Computed values

With r²SCAN on r²SCAN+rVV10 geometries, we obtain for a slab model of the monoclinic ZrO2 (001) surface (P21/c, free-standing, 6 cation layers) (2×1 cell, bare, doped with 2 La for Zr and 1 O vacancy per 54 Å² cell, dopants in the middle layers) (remark: not checked against measurements; the doped film is only metastable) an E_sol (from h-La2O3, releasing m-ZrO2) of 0.391 eV per La and a magnitude of the dopant-induced change in the vacuum potential step across the slab of 0.37 eV.